We ran DFT-PBEsol on orthorhombic AgW7 (Cmmm, no. 65) and found that its atomic volume is 15.8 Å^3/atom.
We ran DFT (r2SCAN) on neutral antisite Ta on the Cu sublattice (Ta_Cu) in tetragonal Cu2Pt9Ta (P4/mmm, no. 123) (24-atom host supercell) and found that its average outward relaxation of the first-neighbor shell around the defect is 0.004 Å and its maximum displacement of a host atom from its unrelaxed position is 0.093 Å.
We ran DFT (r2SCAN) on InAl3GaSb5 (Cm) and found that its CBM effective mass is 0.16 m_0.
We ran hybrid DFT (HSE06) on a tetragonal BCaN3Sr2(110) slab (P4/mmm, no. 123) (10.4 Å slab) and found that its calculated Eg (direct) is 1.685 eV.
We ran DFT (r2SCAN) on a tetragonal MoNi8(100) slab (I4/mmm, no. 139) (7.4 Å slab) and found that its net magnetic moment μ is 0.31 μB per atom.
We ran BEEF-vdW on orthorhombic Ba3Cu2O5 (Immm, no. 71) (remark: doubtful: it includes the strain energy of another functional's geometry) and found that its heat of formation is -1.91 eV/atom.
When a neutral missing Sn atom (v_Sn) (next to 4 Au and 2 Cu) in triclinic Au4CuInSn6 (P1, no. 1) (relative to the pure elements, supercell of 24 atoms) is calculated with SevenNet-l3i5 (machine-learned potential), the E_form is 0.90 eV.
We ran SevenNet-0 (machine-learned potential) on Fe3Ir3Co8 (Cmmm) and found that its heat of formation is -0.04 eV/atom.
We ran r2SCAN+SOC on Ru substituting for Pd in PdAl2 (Fm-3m) (1 in 16) (remark: doubtful) and found that its substitution energy is 1.03 eV.
When monoclinic Bi4Se5Te (Cm, no. 8) is calculated with r2SCAN+D3(BJ), the heat of formation is -0.39 eV/atom.
When a (100) film of BaMnN3 (about 8 Å thick (on the ordered crystal's own axes), with Re for the outermost Mn) is calculated with DFT (r2SCAN), the N(E) within ~0.2 eV of EF is 0.397 states/eV per atom.
We ran DFT (r2SCAN) on Ge on the As site (Ge_As) (site 2 of 2) in monoclinic As2In7P2Sb3 (Cm, no. 8) (site fraction 1/6) and found that its substitution energy is 1.27 eV.
We ran DFT-PBEsol on monoclinic Pd5Te (C2/m, no. 12) (remark: doubtful: the average over energy may be far from the value at the Fermi level itself, and can even change the other way) and found that its N(E) within ~0.4 eV of EF is 0.797 states/eV per atom.
When As on the S site (As_S) (site 1 of 2) in monoclinic CdCu2GeS3Te (Cm, no. 8) (site fraction 1/12) is calculated with DFT (r2SCAN), the substitution energy is 1.36 eV.
We ran DFT (r2SCAN) on Re on the Si site (Re_Si) in HP3-S2Si (site fraction 1/8) and found that its strong-absorption edge at α = 10 × 10⁴ cm⁻¹ is 2.860 eV, its reflectivity at 589 nm is 18.95 %, its refractive index at 589 nm is 2.542, its k (589 nm) is 0.011, its refractive index at 193 nm is 2.498 and its k (193 nm) is 1.625.
When a (100) film of FePt2Ni (about 9 Å thick) is calculated with DFT-PBEsol, the net magnetic moment μ is 1.12 μB per atom.